First-principles data

DFT (r2SCAN) gives NaSnF2Br [P2_1/m] a hole conductivity effective mass (directional harmonic mean) of 1.264 m0. hybrid DFT (HSE06) gives K2Cd2STeSe [Cm] a lattice constant a of 14.71 Å, a b-axis lattice constant of 4.465 Å, a c of 8.142 Å, a density of 3.986 g/cm^3, an average distance from each atom to its closest neighbor of 2.765 Å and an angle between the a and c axes of the conventional cell of 122.5 °. DFT (r2SCAN) gives Pt10CdIn [Cmmm] (+0.8% biaxial strain in the (001) plane) a lattice constant a of 4.047 Å, a b-axis lattice constant of 12.14 Å, a c of 7.797 Å, a density of 18.88 g/cm^3, an average distance from each atom to its closest neighbor of 2.789 Å and a shortest In nearest-neighbour distance of 2.806 Å. DD-RSH-CAM gives C9H8ClNO3 [P-1] a computed energy gap of 6.33 eV. hybrid DFT (HSE06) gives Cs2AgIrCl6 [Fm-3m] a computed direct band gap of 2.189 eV and a hole conductivity effective mass (directional harmonic mean) of 2.759 m0. SevenNet-l3i5 (machine-learned potential) predicts that Fe3Co3Mn2 [Fmmm] has a shear modulus (VRH average) of 85.00 GPa, a Young's modulus (Voigt–Reuss–Hill average) of 214.5 GPa, a polycrystalline Poisson's ratio ν (Hill average) of 0.262, a longitudinal acoustic velocity (polycrystalline average) of 5.521 km s⁻¹, a S-wave velocity of the polycrystalline material of 3.138 km s⁻¹ and a θD^el of 468.1 K. r²SCAN+D3(BJ) predicts that ClF (chlorine monofluoride) [P2_1/c] (remark: doubtful) has a lattice constant a of 6.157 Å. DFT (r2SCAN) gives Mg2ZnS2Se [I4mm] a CBM effective mass of 0.44 m0. DFT (r2SCAN) predicts that CsIn3 [I-4m2] (uniaxial [001] strain of -1.5%) has a strain energy per atom of 1.439 meV/atom and a σ_uniaxial (tensile > 0) of -0.836 GPa. DFT (PBEsol) predicts that BaSrPb4O6 [Amm2] (using the BaSrSn4O6 cell parameters) has a computed energy gap of 1.09 eV. DFT (PBEsol) gives SnPb3S2SeTe [I4mm] a mean atomic volume of 28.1 Å³/atom. PET-MAD-S 1.6 (machine-learned potential) predicts that Pb3MgS4 [P4/mmm] has a lowest optical phonon frequency at Γ (imaginary shown as negative) of -115.4 1/cm. MACE-MPA-0 (machine-learned potential) gives Pd5Ni7 [Cmmm] a formation energy of 0.05 eV atom⁻¹. DFT (r2SCAN) gives Ge4Si3C [R3m] (+1.5% biaxial strain parallel to (11-20)) a mean atomic volume of 19.4 Å³/atom. DFT (r2SCAN) gives chalcopyrite cadmium silicon arsenide [I-42d] a formation energy of -0.20 eV atom⁻¹. As measured, it has a formation enthalpy of -74.5 kJ/mol. hybrid DFT (HSE06) predicts that Ba6TiO8 [Fm-3m] has a formation energy of -2.75 eV atom⁻¹. DFT (PBEsol) gives Y2S2Se [Imm2] a mean atomic volume of 26.1 Å³/atom. HSE12s gives MgAg5Al4 [P4/mmm] (using the MgPd5Al4 cell parameters) a N(E) within ~0.2 eV of EF of 0.167 states/eV per atom. hybrid DFT (HSE06) gives Cs4Se2TeS3 [Cc] (P1-type order, 62% pairs of dissimilar atoms) (remark: doubtful: a label or description may not fit the structure that was computed) a formation energy of -0.87 eV atom⁻¹. DFT (PBEsol) predicts that GeZrF6 [Cmme] (remark: doubtful) has a hole conductivity effective mass (directional harmonic mean) of 1.278 m0. PET-OMat-S (machine-learned potential) predicts that HgCdSeTe [Pmm2] (Pmm2 order with 67% unlike pairs) has a mean atomic volume of 33.5 Å³/atom. DFT (r2SCAN) gives HfZrGa2 [C2] a N(E) within ~0.4 eV of EF of 0.538 states/eV per atom and a relative energy vs. I-4m2 ordering of 0.154 meV/atom. r²SCAN+D3(BJ) gives TiZrPtS6 [P3m1] (at 3 GPa) a lattice constant a of 3.511 Å, a c of 15.93 Å, a density of 5.141 g/cm^3, an average distance from each atom to its closest neighbor of 2.443 Å, a shortest Ti nearest-neighbour distance of 2.433 Å and a longest Ti–neighbour distance in the first coordination sphere of 2.437 Å. DFT (r2SCAN) gives BaAgAlGa2 [Imm2] a N(E) within ~0.2 eV of EF of 0.384 states/eV per atom.